Tl₂GeSe₃ (P1̄, No. 2); optB88-vdW; calculated band gap 0.88 eV; vs experimental value: band gap = 1.7 eV (triclinic)
WMoPd4 (P4/mmm), +3% shear strain between [001] and [110]; r²SCAN; calculated band gap 0.00 eV